Calculated properties

DFT (PBEsol) run on hydroxylated (-111) face of monoclinic-phase HfO2 with singly coordinated OH at 2.3 nm⁻² and bridging OH at 2.3 nm⁻², band of the antisymmetric Si-C stretch of CH3 bonded to Si (mixed with the rock of CH3 bonded to Si; 2 modes per cell) at the reacting site after the step O-H* + SiMe3(NMe2) → O-SiMe3* + HNMe2, 1.3 nm² per periodic cell (remark: not checked against measurements; the product may have lower forms) finished: IR band intensity per simulation cell (electric field along the surface normal) = 0.5 km/mol
HSE06 hybrid DFT run on zinc-blende gallium arsenide, arsenic–vacancy complex (As_Ga–V_Ga), charge 0, spin 1/2, about C1 symmetry, nucleus: As with 4 Ga at 2.45 to 2.47 Å, 4.05 Å from the atom with the most spin (remark: probably depends on the cell's size; the isotropic part lacks core polarization; in a test radical the isotropic part was over 25% off the all-electron value) finished: principal HFCC A(⁷⁵As), smallest in magnitude = 3.59 MHz, intermediate-magnitude principal value of the ⁷⁵As hyperfine tensor = 4.22 MHz, principal HFCC A(⁷⁵As), greatest in magnitude = 52.2 MHz
r2SCAN meta-GGA run on cubic ruthenium monosilicide (RuSi) (#221), He trapped at a vacancy of Ru, He with 8 Si and 6 Ru neighbors, including vacancy formation, chemical potentials from gaseous He and pure Ru (remark: not checked against measurements) finished: E_sol (no ZPE) = 3.76 eV, solution energy E_sol including zero-point energy = 3.88 eV
PW6B95-D3(BJ)//ωB97X-D3(BJ) run on the reactant complex of the gas-phase insertion Ta(CH3)3Cl2 + SiHCl → Ta(SiHClCH3)(CH3)2Cl2, singlet (remark: not checked against measurements) finished: enthalpy relative to the separated reactants at 298 K = -85.4 kJ mol⁻¹
HSE06-D3(BJ)//r²SCAN+rVV10 run on clean MgO(100) surface, reaction MgCl2(PEt3)* + PEt3(g) → MgCl2(PEt3)2* at a top Mg atom (originally bonded to 5 O), 1.41 nm² slab cell (remark: not checked against measurements; a state may be metastable; crowded by its periodic images) finished: ΔE_uptake of the ligand = -0.78 eV
HSE06 on r²SCAN geometries run on hexagonal aluminum nitride (AlN) (#186), Ca on Al's site at the threading screw (c-type) dislocation, [0001] Burgers vector, [0001] line, energetically preferred core among those found, defect–defect distance along the line 10.0 Å (remark: the same calculation in r2SCAN missed its lab check in Si) finished: defect–dislocation interaction energy, attraction counted as positive, Fermi energy 1.8 eV above the valence band edge = 4.42 eV, defect–dislocation interaction energy, attraction counted as positive, Fermi energy 3.94 eV above the valence band edge = 4.19 eV
r²SCAN on r²SCAN+rVV10 geometries run on amorphous SiOCN with 11 at.% H (Si40O40N18C10H14 model), reaction Si-C + HBr → Si-Br + H-C of one molecule with one Si-C bond, single bond site chosen for a low-lying transition state (Si–C, 2.03 Å), Si attacked with 1 O, 1 N and 2 C bonded, C leaving with 4 Si bonded at 99°, 115° and 116° to the bond (remark: barely checked against measurements; the glass is a bond-switching model; probably about 0.2 eV too low, to judge by coupled cluster on molecules; the highest of 2 saddles) finished: energy of the activated complex relative to the free gas and the bare glass = 1.07 eV, barrier height from the molecule's lowest-energy configuration adjacent to the bond = 1.30 eV
r²SCAN with HSE06 band edges run on rhombohedral indium gallium zinc oxide (ZnInGaO4) (#160), zinc-site platinum, at the chemical-potential limit giving the lowest formation energy, Δμ(Pt) = 0 eV, Δμ(Zn) = -2.03 eV (elemental references) (remark: an unsure finite-size correction; not checked against measurements) finished: defect formation energy at the valence band maximum (q = +3) = -1.53 eV
PBE0-D3(BJ)//ωB97X-D3(BJ) run on gas-phase dissociation Ti(NMe2)3(SMe) → Ti(NMe2)2(SMe) + NMe2 (remark: not checked against measurements) finished: bond cleavage energy at 0 K = 3.28 eV
r2SCAN meta-GGA run on Si_3≡Si• + OH near the HfSiO4/Si(001) interface, 0.7 Å deep in Si, interface 1, top HfSiO4/Si(001) interface (remark: one site in one model; shallow levels aren't counted; a lower structure may be missing; its depth differs with its charge) finished: charge state of lowest formation energy over the whole Si band gap = 0.00 e
ωB97M-V/SMD//B3LYP-D4 with no outer waters run on aqueous [Au(C3H2O4)(OH)(H2O)], square planar, singlet, ligand bound by 2 carboxyl O; ligand, in any protonation state: malonate finished: minimum WBI of the Au–O bonds to the ligand's carboxyl donor atoms = 0.36, greatest Wiberg BO of any Au–O(carboxy) bond = 0.48, WBI(Au–OH) = 0.53, Au–OH2 Wiberg bond index = 0.30
r2SCAN meta-GGA run on amorphous form of In2O3, In atom (neighbours O at 2.10, 2.19, 2.20 and 2.39 Å; H at 1.75 Å; nearest metal In at 3.41 Å; 1.75 Å from the defect) at an O vacancy with one H 2.8 Å away (charge -1; as H on metal; the missing O was bonded to 4 In; the metals nearest to the vacant site are In at 1.8 Å, In at 2.1 Å, In at 2.1 Å, In at 2.6 Å and In at 3.7 Å) (remark: not checked against measurements; a learned potential made the glass; it may ionize in a larger cell; metals trap two of the electrons, and in HSE06 such forms are almost never as stable as charge +1; without the cell's charged background, about 0.2 eV higher per unit of positive charge; with the core hole its sign may differ) finished: initial-state In 1s core-level shift (CLS) from the mean In binding energy in the defect-free film = 0.15 eV, initial-state In 1s core-level binding energy shift relative to the same atom in the defect-free structure = -0.16 eV
ωB97M-V/SMD//B3LYP-D4 run on hydrolytic cleavage of the germanium–oxygen bond of the GeO2 model compound Ge(OH)3-OGe(OH)3 by H2O in an aqueous medium, microsolvated by 6 additional waters, in pure water, associative channel (remark: this method missed its lab check) finished: in vacuo electronic energy contribution to the free energy of activation at 25 °C = -61.1 kJ mol⁻¹, solvation contribution to the Gibbs free energy of activation (implicit solvent, 25 °C) = 19.0 kJ mol⁻¹, zero-point energy contribution to the Gibbs free energy of activation at 25 °C = 18.6 kJ mol⁻¹, thermal enthalpy contribution to the Gibbs free energy of activation at 25 °C = -9.3 kJ mol⁻¹, entropic barrier −TΔS‡ at 25 °C = 73.1 kJ mol⁻¹
r²SCAN+rVV10 run on amorphous Zr2Al2O7 network, one N2 molecule, at one cell's bottleneck, in a ring of 3 Al, 2 Zr and 5 O atoms, centred 1.45 Å from the nearest atom of the undisturbed glass, closest contact N to O 2.20 Å (remark: not checked against measurements; a learned potential made the glass; bonds of the glass change; for the intact gas, which may also react with the glass; a lower path may be missing) finished: activation energy for permeation, from the gas phase to the top of the easiest path through the glass = 4.97 eV, activation energy for diffusion, from the most stable site to the top of the easiest path through the glass = 4.05 eV, zero-point contribution to the permeation barrier = 0.07 eV
HSE06 ΔSCF on r²SCAN+rVV10 geometries run on α-cristobalite SiO2(101) with 4.9 single silanols per nm², O atom (in a molecule with no bond to the surface; bonded to H and Si; accepting 2 H bonds from O, donating an H bond to O) of intact adsorbed SiMe3(OH), coverage 0.61 per nm² (remark: its lab check passed, but had no case like this) finished: O 1s binding energy (referenced to the vacuum level of the adsorbate-free surface, calibrated to one measured line) = 538.02 eV, ΔBE(O 1s) vs. the substrate peak = 0.07 eV
PBEsol ΔSCF on r²SCAN+rVV10 geometries run on clean (0001) face of Al2O3 in the alpha phase, Si atom (in Cl2Si; bonded to 2 Cl, and to 3 O of the surface) of the adsorbed product of the step SiCl3* → SiCl2* + Cl* (earlier: Si2Cl6 dissociates at its bond to SiCl3; SiCl3 = trichlorosilyl), at a coverage of 0.73/nm² (remark: its lab check passed, but had no case like this; the product may have lower forms; less sure, as electrons probably drifted into a level that the hole pulls down) finished: Si 2p3/2 binding energy (referenced to the vacuum level of the adsorbate-free surface, calibrated to one measured line) = 108.61 eV
r2SCAN meta-GGA run on oxygen vacancy with an added hydrogen atom near the interface of orthorhombic Hf0.5Zr0.5O2(100) deposited on amorphous SiO2, in orthorhombic Hf0.5Zr0.5O2, 1.8 Å from interface 1 (remark: one site in one model; the defect moves or rebonds away from this site; the passivant doesn't stay bonded at the defect; a nearby site is lower; a lower state of another sort isn't counted; includes a wider rearrangement of the stack; its depth differs with its charge; not checked against measurements) finished: passivation energy referenced to molecular H2, negative when exothermic, with EF at mid-gap of orthorhombic Hf0.5Zr0.5O2 = 0.60 eV
r²SCAN-D4//ωB97X-D3(BJ) run on gas-phase ligand exchange Rh(C2H4)2(acac) + SiH3N(CH3)2 → Rh(N(CH3)2)(C2H4)2 + SiH3OC(CH3)(CHC(CH3)(O)), acac: acetylacetonate (remark: not checked against measurements) finished: 298 K reaction enthalpy = 151.9 kJ mol⁻¹
r2SCAN meta-GGA run on interstitial H near the a-HfO2/a-SiO2 interface, within amorphous HfO2, 0.1 Å off interface 1, attached to 1 O in charge state q = +1, to 1 Si in charge state q = -1, electron chemical potential at the VBM of a-HfO2, H2 molecules as reference (remark: one site in one model; not checked against measurements) finished: E_f (q = +1) = -1.92 eV
HSE06 hybrid DFT run on zircon-type ZrSiO4, vacancy–hydrogen complex (V_O–H_i), charge 0, spin 1/2, about Cs symmetry, nucleus: Zr with 7 O at 2.09 to 2.30 Å and 1 H at 2.36 Å, 3.76 Å from the atom with the most spin (remark: this charge is never the stable one) finished: integrated spin magnetization in the atom's Voronoi volume = 0.139 electrons, net s-electron spin within the atom's projector augmented-wave sphere = 0.015 electrons, integrated p spin density inside the atomic PAW sphere = 0.002 electrons, integrated d spin density inside the atomic PAW sphere = 0.110 electrons, Nf↑ − Nf↓ in the atom's PAW sphere = 0.001 electrons
ωB97M-V/SMD//B3LYP-D4 run on the aqueous cleavage of the Si-O bond of Si(OH)2F-OSi(OH)3 (a cluster model of SiO2) by HF, no further explicit waters, etchant at 1 mol/L, an alternative to the lowest path found, associative path (remark: this method missed its lab check) finished: effective activation Gibbs energy at 25 °C (maximum rise above the lowest preceding minimum, reactants included) = 102.2 kJ mol⁻¹
HSE06 hybrid DFT run on interstitial O near the interface of Al2O3 on Ge(001), 1.5 Å into the Ge from interface 2, the lower (001) face of Ge against Al2O3, bonded to 2 Ge at charge 0, bonded to 1 Al + 2 Ge at charge -2 (remark: one site in one model; one charge is only metastable; not converged with the cell's size; this method missed its lab check) finished: defect level (0/-2) above EV of a-Al2O3 = 3.16 eV, EC − Et (0/-2, a-Al2O3) = 2.28 eV
binary-encounter-Bethe (BEB) theory on G0W0 levels//ωB97X-D3(BJ) run on gaseous Si(iBu)F2, name: difluoro(isobutyl)silicon (remark: not checked against measurements) finished: total EI cross section (10 eV) = 0.110 Å², total EI cross section (12 eV) = 0.307 Å², total EI cross section (15 eV) = 1.44 Å², total EI cross section (20 eV) = 4.69 Å², total EI cross section (30 eV) = 10.0 Å², total EI cross section (50 eV) = 14.7 Å²
r²SCAN with semicore states run on non-crystalline Ga-Zn oxide of metal composition Ga:Zn = 5:1, Ga atom (bonded to 4 O at 1.81 to 1.91 Å), defect-free, melt-quenched sample 7 (remark: such values missed their lab check; a learned potential made the glass) finished: ⁷¹Ga quadrupole coupling C_Q (eQV_zz/h) = -25.0 MHz
r2SCAN meta-GGA run on cubic AlOs (#221), aluminum-site iridium, chemical potentials bounded by the elemental phases or spontaneous vacancy formation, competing compounds not considered (remark: not checked against measurements) finished: solution energy of Ir under Os-rich conditions, relative to bulk Ir = 1.20 eV, solution energy of Ir under Al-rich conditions, relative to bulk Ir = 2.09 eV
r²SCAN+rVV10 run on a shorted capacitor of wurtzite Al0.67Sc0.33N (0001) between Pt(111) electrodes, 8 cation planes thick, ordered alloy with zigzag chains of the rarer cation, fcc Pt strained to fit the film, abrupt single-domain model, with Hf in place of all the outermost cations at its top interface, polarized away from the top interface (remark: not checked against measurements) finished: top-interface n-type SBH change from its stoichiometric value = 0.66 eV
r2SCAN meta-GGA run on cubic copper (Cu) (#225), cleavage through a sheet of Al on Cu sites in the (100) plane, 3.92 Al atoms/nm² (1 per 4 primitive surface cells), charge-neutral supercell, cleaved between atomic layers 1.79 Å apart finished: tensile stress across the cleavage plane when rigidly opened by 2.2 Å = 4.79 GPa
r2SCAN meta-GGA run on cubic nickel disilicide (NiSi2) (#225), O trapped at a vacancy of Ni, O at a site neighboring 2 Si finished: nearest O–Si separation = 1.66 angstrom, O offset from the closest perfect-lattice Ni position (a vacancy) = 1.33 angstrom
r2SCAN meta-GGA run on non-crystalline In-Zn oxide of metal composition In:Zn = 1:5, Zn atom (bonded to 5 O; to 4 O without the defect; 2.71 Å from the defect) at interstitial H (charge -1; as a hydroxyl; nearest metals Zn at 2.4 Å, Zn at 2.5 Å, Zn at 2.7 Å, Zn at 2.8 Å and In at 2.8 Å) (remark: not checked against measurements; a learned potential made the glass; it may ionize in a larger cell; metals trap two of the electrons, and in HSE06 such forms are almost never as stable as charge +1; includes a lasting rearrangement of the glass; without the cell's charged background, about 0.2 eV higher per unit of positive charge; with the core hole its sign may differ) finished: initial-state Zn 1s core-level shift (CLS) from the mean Zn binding energy in the defect-free film = 0.09 eV, initial-state Zn 1s core-level binding energy shift relative to the same atom in the defect-free structure = -0.16 eV
optB88-vdW//rev-vdW-DF2 run on the reaction SiBr3N(CH3)2* → SiBr2N(CH3)2* + Br* on Mo/Si-terminated tetragonal MoSi2(110) (remark: the same calculation in rev-vdW-DF2 missed its lab check; further bonds break past the saddle) finished: transition-state energy referenced to the vapor-phase reactant = -2.18 eV
optB88-vdW//rev-vdW-DF2 run on reaction Mo(PhEt)2* + O* → Mo(cyclo[C(CHCH3)CHCHCHCHCH])(PhEt)* + OH* on Mo(111), PhEt: ethylbenzene (remark: the same calculation in rev-vdW-DF2 missed its lab check; an adsorbate's ring lies on the surface, and has nearly left its metal) finished: activation energy relative to the separately adsorbed reactants = 0.80 eV
r²SCAN+rVV10//rev-vdW-DF2 run on the reaction MoO2Cl2* → MoOCl2* + O* on Si-terminated Mo3Si(110) precovered with 5.9 I per nm², 1.35 nm² cell (remark: the same calculation in rev-vdW-DF2 missed its lab check on clean surfaces' barriers; the barrier may be far too high, as the path may not begin at the reactant's lowest pose; the saddle has no imaginary mode on a rigid slab; the layer rearranges into a higher form than its reference, and a lower one may exist; it binds differently on the clean surface) finished: coverage-induced shift of the transition-state energy from its clean-surface value, both relative to the gas phase = 2.25 eV